First-principles data

compound, space group, system, method, remark, computed VBM–CBM gap [eV], lab value
diamond cubic Si(001) slab, Fd-3m, "21.7 Å slab, dangling bonds saturated with H", HSE06@PBE, -, 1.39, "bulk Si (adamantine, Fd-3m): band gap = 1.12 eV (300 K)"
Sb2NbAsO10, Amm2, -, r²SCAN, -, 1.71, -
HfZrTaSe6, Cm, "freestanding sheet, 1 layer thick", PBE+D3(BJ), -, 0.00, -
Hf3VSe8, C2/m, "freestanding sheet, 2-layer-thick film", PBE+D3(BJ), doubtful, 0.00, -
Hf2TiS6, C2/m, -, rev-vdW-DF2, -, 0.31, -
Pb3Hf2TiO9, Cm, -, r²SCANh, -, 3.94, -
InGaP2, Pmn21, "(100) surface, 10.0 Å film", r²SCAN+D3(BJ), -, 1.35, "bulk Ga0.5In0.5P (alloy, F-43m): band gap = 1.85 eV (direct)"
Sc2GaN3(010) slab, Immm, 6.7 Å thick, WC, -, 0.93, -